Simulation summary

Q: What does transition-state theory on HSE06-D3(BJ)//r2SCAN+rVV10 give for ethanethiol adsorbed on amorphous Al2O3 surface bearing 7.2 OH groups per nm² (in-plane cell area 1.11 nm², pressure of the gas 10 Pa) (remark: not checked against measurements; one patch of a glass that a learned potential made; the slab has a lower form)?
A: The log10 of the equilibrium site occupancy (fraction of sites) by the intact molecule at 250 °C, neglecting reactions is -5.2.